Computed values

1. MnFeGa$_2$ (P4/mmm), Ga$_{Mn}^{0}$ defect, 32-atom cell, from the pure elements: PET-OMat-S (machine-learned potential) formation energy 1.04 eV
2. La$_5$Sb$_3$Br (P6$_3$/mcm), V$_{La}^{0}$ defect (8-fold site), 36-atom cell, from the pure elements: HSE06 (remark: doubtful: it includes the strain energy of another functional's geometry) formation energy 1.62 eV
3. Nb5S2 (P-1), neutral S interstitial, 28-atom cell, S-rich: r2SCAN formation energy -0.43 eV
4. CaMg$_{11}$Pd (C2/m), V$_{Pd}^{0}$ defect, 52-atom cell, from the pure elements: HSE06 (remark: doubtful: it includes the strain energy of another functional's geometry) formation energy 2.68 eV
5. Y3Sc3In2N8 (Pm), neutral Y interstitial, 32-atom cell, from the pure elements: HSE06 (remark: doubtful: it includes the strain energy of another functional's geometry) formation energy 8.90 eV
6. La$_4$RhO$_7$ (C2/m), H$_{i}^{0}$ defect, 36-atom cell, from the pure elements: optPBE-vdW (remark: doubtful: it includes the strain energy of another functional's geometry) formation energy -0.32 eV
7. SrRh$_6$Ge$_3$Si (P$\bar{6}$m2), V$_{Ge}^{0}$ defect, 33-atom cell, from the pure elements: HSE06 (remark: doubtful: it includes the strain energy of another functional's geometry) formation energy 3.93 eV
8. SrPd6Sb4 (P-6m2), neutral Pd vacancy (11-fold site), 33-atom cell, from the pure elements: SevenNet-l3i5 (machine-learned potential) formation energy 0.82 eV
9. Ru2InSn (P4/mmm), neutral Sn vacancy, 32-atom cell, from the pure elements: SG4 (remark: doubtful: it includes the strain energy of another functional's geometry) formation energy 3.87 eV
10. ScHf$_2$Ga$_9$ (P4/mmm), V$_{Sc}^{0}$ defect, 48-atom cell, from the pure elements: PBEsol formation energy 2.31 eV
11. Ga$_2$Al$_5$Sb$_7$ (I$\bar{4}$m2), V$_{Sb}^{0}$ defect (site 1 of 4), 28-atom cell, from the pure elements: PET-MAD-S 1.6+D3(BJ) (machine-learned potential) formation energy 3.26 eV
12. Pb$_3$Se$_2$Te (P2/m), V$_{Pb}^{0}$ defect (site 4 of 4), 24-atom cell, from the pure elements: PBEsol formation energy 2.11 eV
13. Sc2HfIr9 (P4/mmm), neutral O interstitial, 24-atom cell, from the pure elements: GAM (remark: doubtful: it includes the strain energy of another functional's geometry) formation energy 0.95 eV
14. RhAg$_2$In (P4/mmm), V$_{Rh}^{0}$ defect, 32-atom cell, from the pure elements: PBEsol formation energy 0.91 eV
15. ZrRh$_6$Ge$_4$ (P$\bar{6}$m2), Rh$_{Ge}^{0}$ defect (9-fold site), 33-atom cell, from the pure elements: PET-OMat-S (machine-learned potential) formation energy 3.59 eV
16. HfRh4Zn2Ga (P4/mmm), neutral Hf vacancy, 32-atom cell, from the pure elements: vdW-DF2 (remark: doubtful: it includes the strain energy of another functional's geometry) formation energy 2.68 eV
17. Hf$_2$GaC (R$\bar{3}$m), V$_{Ga}^{0}$ defect, 28-atom cell, from the pure elements: PET-OMat-S (machine-learned potential) formation energy 2.18 eV
18. WCoMg2O6 (R3), neutral tungsten vacancy (V(W)), 40-atom supercell, elemental reference states: OFR2 (remark: doubtful: it includes the strain energy of another functional's geometry) formation energy 8.02 eV
19. HfZrS$_2$Te$_2$, V$_{S}^{0}$ defect in a sheet, 36-atom cell, from the pure elements: HSE06 (remark: doubtful: it includes the strain energy of another functional's geometry) formation energy 3.01 eV
20. MgIn$_2$GeO$_6$ (R3), V$_{O}^{0}$ defect (site 1 of 2), 40-atom cell, from the pure elements: MACE-MPA-0 (machine-learned potential) formation energy 4.68 eV
21. PtBr2I2 (P-1), neutral I vacancy (site 1 of 2), 30-atom cell, from the pure elements: r2SCAN (remark: doubtful: it includes the strain energy of another functional's geometry) formation energy 1.80 eV
22. Y$_2$Sc$_5$InN$_8$ (C2/m), V$_{N}^{0}$ defect (next to 3 Sc and 3 Y), 32-atom cell, from the pure elements: PBEsol formation energy 3.61 eV
23. CaRhN (P4$_2$/mmc), C$_{i}^{0}$ defect, 24-atom cell, from the pure elements: vdW-DF3-opt1 (remark: doubtful: it includes the strain energy of another functional's geometry) formation energy 1.71 eV
24. In6AlP3As4 (Cm), neutral Al-on-As antisite (site 3 of 4), 42-atom cell, from the pure elements: r2SCAN formation energy 0.98 eV